First-principles data

Crystal & Symmetry & System & Method & Remark & Result \\
\hline
Ge3TeS2 & P3m1 & (11-20) surface & band alignment in G0W0 (on r²SCAN's bands) & a learned potential puts a cut that couldn't be used 0.12 J/m² lower & G0W0 ionization potential 5.15 eV; G0W0 electron affinity 4.43 eV; G0W0 driving force for photocatalytic hydrogen evolution at pH 7 -0.40 eV; hole driving force for water oxidation (G0W0, pH 7) -0.11 eV; limiting driving force for water splitting at pH 7 on the most stable surface (G0W0) -0.40 eV \\
In$_{2}$TeS & P3m1 & (0001) surface plane & band alignment in G0W0 (on r²SCAN's bands) & from the mean of two unlike faces & G0W0 ionization potential 5.65 eV; one-shot GW electron affinity at the most stable facet 4.08 eV \\
La2Bi4O9 & C2 & (100) surface & band alignment in G0W0 (on r²SCAN's bands) & the crystal distorts in a learned potential & G0W0 ionization potential 4.99 eV; G0W0 electron affinity 2.33 eV; G0W0 driving force for photocatalytic hydrogen evolution at pH 7 1.70 eV; hole driving force for water oxidation (G0W0, pH 7) -0.27 eV; limiting driving force for water splitting at pH 7 on the most stable surface (G0W0) -0.27 eV \\
lead polonide & Fm$\bar{3}$m & (100) surface plane, atoms: as cut, against: Si & band alignment in G0W0 (on r²SCAN's bands) & - & G0W0 ionization potential 5.09 eV; G0W0 electron affinity 4.36 eV; E$_{c}$ − E$_{c}$(Si) at the G_0W_0 level 0.25 eV; G0W0 valence band offset (hole barrier from silicon) -0.84 eV; G₀W₀ limiting barrier height for carriers from silicon -0.84 eV \\
lithium gallate & Pna2$_{1}$ & (010) surface plane, atoms: as cut & band alignment in G0W0 (on r²SCAN's bands) & - & G0W0 ionization potential 8.26 eV; G0W0 electron affinity 2.04 eV \\
β-lead(II) oxide & - & (100) surface plane & band alignment in G0W0 (on r²SCAN's bands) & - & G0W0 ionization potential 5.81 eV; G0W0 electron affinity 2.76 eV; VBO relative to Si (G_0W_0, lowest-energy facet, positive for a VBM below that of Si) -0.13 eV; G₀W₀ limiting barrier height for carriers from silicon -0.13 eV; electron barrier height Φ$_{e}$ from silicon at the most stable surface calculated with G0W0 1.85 eV \\
PbTi$_{2}$O$_{6}$ & C2/m & (10$\bar{1}$) surface plane & band alignment in G0W0 (on r²SCAN's bands) & about 0.3 eV more on a face of like energy & G0W0 ionization potential 8.21 eV; one-shot GW electron affinity at the most stable facet 5.93 eV \\
Ga$_{2}$SeS & P3m1 & (0001) surface plane & band alignment in G0W0 (on r²SCAN's bands) & from the mean of two unlike faces & G0W0 ionization potential 5.99 eV; one-shot GW electron affinity at the most stable facet 3.97 eV \\
MgAs$_{2}$ & I4$_{1}$22 & (110) surface plane & band alignment in G0W0 (on r²SCAN's bands) & - & G0W0 ionization potential 5.29 eV; one-shot GW electron affinity at the most stable facet 3.57 eV \\
GaAsSe3 & Cmc21 & (010) surface & band alignment in G0W0 (on r²SCAN's bands) & - & G0W0 ionization potential 5.93 eV; one-shot GW electron affinity at the most stable facet 5.08 eV \\
SbBO$_{3}$ & C2/c & (001) surface plane & band alignment in G0W0 (on r²SCAN's bands) & - & G0W0 ionization potential 7.84 eV; G0W0 electron affinity 2.09 eV \\
silicon disulfide & P6$_{3}$mc & (0001) surface plane & band alignment in G0W0 (on r²SCAN's bands) & - & G0W0 ionization potential 7.52 eV; one-shot GW electron affinity at the most stable facet 5.00 eV \\
yttrium carbodiimide & R$\bar{3}$c & (01$\bar{1}$2) surface plane & G₀W₀@r²SCAN, with the vacuum from r²SCAN & - & G0W0 ionization potential 7.93 eV; G0W0 electron affinity 1.59 eV \\
CaPb2O2Br2 & Pnma & (101) surface & band alignment in G0W0 (on r²SCAN's bands) & - & G0W0 ionization potential 7.80 eV; one-shot GW electron affinity at the most stable facet 3.32 eV \\
NaTlO$_{2}$ & R$\bar{3}$m & (10$\bar{1}$4) surface plane & band alignment in G0W0 (on r²SCAN's bands) & - & G0W0 ionization potential 6.17 eV; G0W0 electron affinity 4.26 eV; G0W0 valence band offset (hole barrier) from GaAs at the most stable surface 0.44 eV; G0W0 limiting barrier height from GaAs -0.10 eV; ΔE$_{c}$ relative to GaAs (G0W0, most stable surface) -0.10 eV \\
diaspore (AlO(OH)) & Pnma & (100) surface, atoms: as cut & band alignment in G0W0 (on r²SCAN's bands) & - & G0W0 ionization potential 9.87 eV; G0W0 electron affinity 0.57 eV \\
cubic potassium hexafluorosilicate & Fm$\bar{3}$m & (111) surface plane & band alignment in G0W0 (on r²SCAN's bands) & - & G0W0 ionization potential 11.57 eV; one-shot GW electron affinity at the most stable facet -1.58 eV \\
Tl2ZrO3 & P21/m & (100) surface & band alignment in G0W0 (on r²SCAN's bands) & about 0.3 eV more on a face of like energy & G0W0 ionization potential 5.74 eV; G0W0 electron affinity 3.21 eV; G0W0 valence band offset (hole barrier) from GaAs at the most stable surface 0.00 eV; G0W0 limiting barrier height from GaAs 0.00 eV \\
AgTaWO6 & Ima2 & (110) surface & band alignment in G0W0 (on r²SCAN's bands) & a learned potential puts a cut that couldn't be used 0.76 J/m² lower; the crystal distorts in a learned potential & G0W0 ionization potential 5.71 eV; one-shot GW electron affinity at the most stable facet 1.60 eV \\
K$_{2}$CdSnO$_{4}$ & P2/c & (10$\bar{1}$) surface plane & band alignment in G0W0 (on r²SCAN's bands) & - & G0W0 ionization potential 5.52 eV; one-shot GW electron affinity at the most stable facet 1.66 eV \\
tin sesquioxide & P2$_{1}$/c & (100) surface plane & band alignment in G0W0 (on r²SCAN's bands) & - & G0W0 ionization potential 6.40 eV; G0W0 electron affinity 3.34 eV \\
thortveitite-type scandium disilicate & - & (110) surface plane & band alignment in G0W0 (on r²SCAN's bands) & about 0.6 eV more on a face of like energy & G0W0 ionization potential 9.50 eV; G0W0 electron affinity 1.67 eV \\
Ca3MgTe4 & Cmmm & (201) surface & G₀W₀@r²SCAN, with the vacuum from r²SCAN & about 0.4 eV more on a face of like energy & G0W0 ionization potential 5.69 eV; G0W0 electron affinity 2.81 eV \\
Cs2Zr(BO3)2 & R-3m & (0001) surface & band alignment in G0W0 (on r²SCAN's bands) & - & G0W0 ionization potential 4.71 eV; one-shot GW electron affinity at the most stable facet -1.52 eV \\
palmierite-type barium phosphate & - & (0001) surface plane, atoms: as cut & G₀W₀@r²SCAN, with the vacuum from r²SCAN & - & G0W0 ionization potential 5.54 eV; G0W0 electron affinity -2.75 eV \\
NaBeAs & P6$_{3}$/mmc & (0001) surface plane & band alignment in G0W0 (on r²SCAN's bands) & - & G0W0 ionization potential 2.80 eV; G0W0 electron affinity 0.35 eV \\
InGeTe$_{3}$ & P$\bar{3}$1m & (10$\bar{1}$0) surface plane, atoms: as cut & band alignment in G0W0 (on r²SCAN's bands) & - & G0W0 ionization potential 5.58 eV; G0W0 electron affinity 4.43 eV \\
Nd1 Rb1 Te4 & P4/nbm & (001) surface & band alignment in G0W0 (on r²SCAN's bands) & 4f levels left out & G0W0 ionization potential 2.24 eV; G0W0 electron affinity 1.10 eV \\
Ba$_{2}$Bi$_{2}$O$_{5}$ & P2$_{1}$/c & (100) surface plane & band alignment in G0W0 (on r²SCAN's bands) & - & G0W0 ionization potential 5.78 eV; G0W0 electron affinity 2.57 eV; G0W0 driving force for photocatalytic hydrogen evolution at pH 7 1.46 eV; hole driving force for water oxidation (G0W0, pH 7) 0.53 eV; limiting driving force for water splitting at pH 7 on the most stable surface (G0W0) 0.53 eV \\
NaBC & P6$_{3}$/mmc & (0001) surface plane & band alignment in G0W0 (on r²SCAN's bands) & - & G0W0 ionization potential 3.87 eV; one-shot GW electron affinity at the most stable facet 1.84 eV \\
Ba$_{3}$Hf$_{2}$O$_{7}$ & I4/mmm & (001) surface plane & band alignment in G0W0 (on r²SCAN's bands) & - & G0W0 ionization potential 5.16 eV; G0W0 electron affinity -0.51 eV; G0W0 valence band offset (hole barrier) from CdTe at the most stable surface -1.13 eV; G0W0 limiting barrier height from CdTe -1.13 eV; ΔE$_{c}$ relative to CdTe (G0W0, most stable surface) 5.00 eV \\
TlDyS$_{2}$ & R$\bar{3}$m & (10$\bar{1}$4) surface plane & band alignment in G0W0 (on r²SCAN's bands) & 4f levels left out & G0W0 ionization potential 5.15 eV; G0W0 electron affinity 2.59 eV \\